Q: What does rev-vdW-DF2 give for Mo((CH3)3CN)2Cl2 adsorbed on Mo(110) precovered with 24.0 B per nm² (in-plane cell area 1.75 nm²) (remark: an adsorbed state may be short-lived; the search may have missed a lower arrangement of the layer)?
A: The nearest-neighbour Mo_ads–B_surf distance is 2.30 Å, the shortest Mo(adsorbate)–Mo(surface) bond length is 2.54 Å, the nearest-neighbour N_ads–B_surf distance is 1.46 Å, the nearest-neighbour Cl_ads–B_surf distance is 1.88 Å, the max. C-C bond length (adsorbate) is 1.54 Å and the d$_{max}$(Mo-N) within the adsorbate is 2.37 Å.